* hexagonal triuranium octoxide in P-62m: r²SCAN enthalpy of formation -3.43 eV/atom [experimental value: U3O8 (Amm2): formation enthalpy = -854 kcal/mol (298 K)]
* tetragonal HgCs2SiTe4 in I-42m: r²SCAN+rVV10 crystal density 5.54 g/cm³, formation energy with respect to competing phases 6 meV/atom, cohesive energy (E_coh) 2.80 eV/atom
* trigonal HgCuLaCaO4 in P3m1, temperature: 300: Boltzmann equation in PET-MAD, on a structure that the potential relaxed and DFT didn't average lattice thermal conductivity at 300 K from the Boltzmann transport equation with a machine-learned potential 3.63 W m-1 K-1, average lattice thermal conductivity without isotope scattering at 300 K from the Boltzmann transport equation with a machine-learned interatomic potential 3.65 W m-1 K-1, mean relative phonon linewidth at 300 K (BTE, machine-learning potential) 3.02 %, relative weight of the Wigner coherence term in κ_lat at 300 K (BTE with an ML interatomic potential) 3.35 %, MLIP-BTE ratio of four-phonon to total scattering for heat-conducting modes at T = 300 K 10.2 %, Λ at κ_cum/κL = 0.5 (MLP-based phonon BTE, 300 K) 40.7 nm
* NaCuO in Cmme, temperature: 600, bands: hse06, doping: 21: r²SCAN's bands fitted to HSE06's (with spin-orbit coupling) band gap Eg used in the calculation (HSE06 including spin–orbit interaction, overlap counted as negative) 2.42 eV
* hexagonal silicon carbide in P6_3/mmc: r²SCANh total magnetic moment per atom 0.00 μB per atom
* tetragonal PtIr2Ni2 in I4/mmm: GGA-PBEsol mean atomic volume 12.8 A^3/atom
* orthorhombic Ag2LiO3 in Pmmn, spin-orbit: if heavy: phonons alone in r²SCAN, at 300 K electron-phonon resistivity ρe-ph at T = 300 K 32.41 μΩ·cm, electron MFP at 300 K (r²SCAN, incl. SOC correction if any) 4.8 nm
* hexagonal InGe3Te in P6_3mc: HSE06 with spin-orbit coupling where it matters, averaged at 300 K, over all directions average hole effective mass (HSE06) 0.23 m_e
* cubic ThNd7 in Fm-3m: anisotropic Eliashberg theory in r²SCAN Tc within anisotropic Migdal-Eliashberg theory at the r2SCAN level 6.2 K
* orthorhombic BeZnTe2 in Pna2_1: r²SCAN+rVV10 enthalpy of formation -0.49 eV/atom
* trigonal Mo2In3Cd2S4 in P-3m1: r²SCAN+rVV10 mean atomic volume 20.9 A^3/atom
* rhombohedral Fe14MnTi6Si7 in R-3: r²SCAN enthalpy of formation -0.40 eV/atom
* monoclinic HfTeSe2 in P2_1/m: vdW-DF-cx mean atomic volume 24.4 A^3/atom
* rhombohedral IrRhNdLaO6 in R3: r²SCAN K0 198 GPa
* monoclinic Hf2BiYO7 in Cc: r²SCAN mean atomic volume 14.0 A^3/atom
* rhombohedral GaMgTeIBr in R3m, gap: HSE06, wavelength: 193, period: 100, width: 30, height: 150: Meep, on r²SCAN+rVV10 with the gap of HSE06 extinction ratio of the wire-grid polariser at a wavelength of 193 nm 31.9 dB, optical transmission through the wire-grid polarizer (WGP) at 193 nm 27 %
* tetragonal Bi2Mg3Li3CsSe2 in I-4m2: r²SCAN+rVV10 crystal density 4.55 g/cm³, formation energy with respect to competing phases 37 meV/atom, cohesive energy (E_coh) 2.91 eV/atom
* monoclinic Cu3K5O4 in P2_1: r²SCAN+U crystal density 3.05 g/cm³, formation energy with respect to competing phases 19 meV/atom
* GeSi2O6 in P32: r²SCAN G 38 GPa, E 87 GPa
* rhombohedral InScO3 in R-3: Boltzmann equation in the hybrid HSE06 off-diagonal fraction κOD/κL at 300 K from phonon Boltzmann transport at the HSE06 level 3.19 %, κL,max/κL,min at 300 K (HSE06, BTE) 1.03, smallest principal value of the HSE06 BTE lattice thermal conductivity tensor at 300 K 10.74 W m-1 K-1, mean frequency-normalised phonon linewidth at 300 K from HSE06 Boltzmann transport 1.80 %, orientation-averaged phonon thermal conductivity at 300 K calculated with the HSE06 hybrid functional 10.96 W m-1 K-1
* trigonal SnGaKSi4P2 in P3m1: r²SCAN+rVV10 G 39 GPa, E 96 GPa
* rhombohedral GaSiPN4 in R-3: r²SCAN mean atomic volume 10.8 A^3/atom
* rhombohedral HfGeSe3 in R3m: r²SCAN+rVV10 crystal density 6.48 g/cm³, formation energy with respect to competing phases 32 meV/atom, cohesive energy (E_coh) 4.76 eV/atom, total density of states (TDOS) at EF 0.14 per eV per atom
* trigonal CoLiK2H6 in P-3m1: r²SCAN+rVV10 enthalpy of formation -0.39 eV/atom